Computed values

Al1 Ga1 In2 N4 (space group Cm), -1% [100] uniaxial strain by PET-OMat-S (machine-learned potential) => E(ε) − E(0) 0.838 meV atom⁻¹, uniaxial normal stress (compression negative) -1.996 GPa
Al4 As2 N1 P1 (space group Cm), under biaxial strain of -1.5% in the (001) plane by DFT (PBEsol) => E(ε) − E(0) 3.566 meV atom⁻¹, mean biaxial stress (tension positive) -2.094 GPa
antiperovskite Fe₃PdN, under biaxial strain of -1.5% in the (001) plane by MACE-MPA-0 (machine-learned potential) => E(ε) − E(0) 4.170 meV atom⁻¹, mean biaxial stress (tension positive) -4.066 GPa
ThPt2Ge2 (space group P4/nmm), +2% biaxial strain in the (001) plane by r2SCAN+D3(BJ) (remark: doubtful) => E(ε) − E(0) 7.864 meV atom⁻¹